We ran r²SCAN on scandium dissolved at low concentration in CrSi2-type tantalum digermanide and found that its heat of solution of scandium on the tantalum sublattice is -1.53 eV, its heat of solution of scandium on the tantalum sublattice at the solubility limit is 0.55 eV, its volume change per Sc atom substituting for Ta is 4.2 Å3 and its Sc_Ta–vacancy binding energy is -0.03 eV.
When K3Sr5Ge4Ta4O24 (space group #187) is calculated with r²SCAN, the mean atomic volume is 12.3 A^3/atom.
We ran r²SCAN+rVV10 on ZnBe4Se4S (space group #4) and found that its theoretical band gap is 3.62 eV.
When a neutral Zn vacancy in Zn4Se3S (space group R3m) (Zn-rich) is calculated with r²SCAN, the formation energy E_f is 3.63 eV.
When NdCu2Si2 (space group #139) is calculated with r²SCAN, the formation energy per atom is -0.63 eV per atom.
We ran r²SCAN+rVV10 on Sr8Pd (space group #225) and found that its largest local moment is 0.06 Bohr magnetons, its saturation magnetization is 0.03 T and its magnitude of the spin polarization at the Fermi level is 4 %.
We ran r²SCAN on Li7MgScHf6N12 (space group C2) and found that its K0 is 164 GPa.
We ran r²SCAN on the (213) surface of TaW4GeB2 (space group I4/mcm) and found that its surface energy γ is 2.70 J/m^2.
We ran r²SCAN on the (0001) surface of lanthanum dialuminide (LaAl2) (space group #191) and found that its surface energy γ is 1.21 J/m^2.
We ran HSE06, as a correction to r²SCAN+rVV10 on the (11-20) surface of Zn3WO6 (space group #148) (remark: about 0.8 eV more on a face of like energy) and found that its IP (HSE06) is 7.05 eV and its electron affinity χ of the lowest-energy surface calculated with HSE06 is 3.14 eV.
When the (010) surface of Lu2Th(CN2)5 (space group #47) is calculated with r²SCAN (remark: may be polar), the surface energy γ is 1.41 J/m^2.
We ran r²SCAN on NaIrSi2 (space group #63) and found that its formation energy per atom is -0.36 eV per atom.
We ran r²SCAN on the (10-10) surface of CaNi2Zn3 (space group #191) (ISPIN = 1) and found that its surface energy γ is 1.26 J/m^2.
When the (10-17) surface of Ti2TcFe (space group #166) is calculated with r²SCAN, the surface energy γ is 2.76 J/m^2.
We ran r²SCAN on La4Ni3Ir (space group #25) and found that its area-weighted mean surface energy from the Wulff construction is 0.84 J/m^2, its percentage of total facet area from the dominant form in the equilibrium morphology is 34 %, its Wulff shape flatness is 1.39, its elongation of the crystal's equilibrium form is 1.04, its degree of sphericity of the equilibrium crystal habit is 0.90 and its 5 nm particle formation energy is -0.243 eV per atom.
We ran G0W0 with the Wannier-Mott model (from r²SCAN) on chalcopyrite ZnGeP2 (space group I-42d) (remark: with the binding by the Wannier-Mott model) and found that its lowest direct exciton energy (G0W0+BSE) is 2.08 eV.
We ran r²SCAN on NdB3N4 (space group #190) and found that its modulus of elasticity in shear is 168 GPa and its Young modulus is 413 GPa.
When Ni5Pd4 (space group #71) is calculated with r²SCAN, the mass density is 10.34 g/cm3, the energy relative to competing phases is 38 meV atom⁻¹, the cohesive energy (E_coh) is 4.38 eV per atom and the density of states at the Fermi level is 0.86 per eV per atom.
When AcFe9Si4 (space group P63/mmc) is calculated with r²SCAN, the modulus of elasticity in shear is 39 GPa and the Young modulus is 106 GPa.
When the (001) surface of Cd4(OH)S3Cl (space group #11) is calculated with r²SCAN+rVV10, the E_vac − E_VBM (semilocal DFT) is 7.25 eV and the electron affinity (semilocal DFT) is 5.51 eV.
We ran r²SCAN on CsCuAu4 (space group Cmmm) and found that its mean atomic volume is 22.2 A^3/atom.
When CsTa26Nb4S4 (space group Fmmm) is calculated with r²SCAN, the mass density is 13.03 g/cm3, the energy relative to competing phases is 64 meV atom⁻¹, the cohesive energy (E_coh) is 7.25 eV per atom and the density of states at the Fermi level is 0.92 per eV per atom.
We ran r²SCAN+rVV10 on the (001) surface of Mg3HfBe2B26 (space group P-1) (remark: the crystal distorts in a learned potential) and found that its E_vac − E_VBM (semilocal DFT) is 4.27 eV and its electron affinity (semilocal DFT) is 3.42 eV.
We ran GGA-PBEsol on SrZr4N5 (space group #12) and found that its mean atomic volume is 12.7 A^3/atom.